Simulation summary

At the r²SCAN level, hexagonal close-packed ruthenium (11-20) with 7.5 × 10¹⁸ oxygen atoms per m², deposited randomly and annealed (sample-averaged (N = 2), 80 Å² surface area per cell) shows a mean Ru-O nearest-neighbour distance for bonds between added atoms and the substrate of 2.04 Å.
According to r²SCAN, SiO₂/Ru(10-10) interface with hcp Ru and a thin melt-quenched SiO₂ layer (39 at./nm² overlayer, 2-sample average, termination with as-cut d12 = 0.78 Å, surface cell A = 92 Å²) (remark: a learned potential made the layer) has a mean Ru-O nearest-neighbour distance for bonds between added atoms and the substrate of 2.23 Å and a mean Ru-Si nearest-neighbour distance for bonds between added atoms and the substrate of 2.65 Å.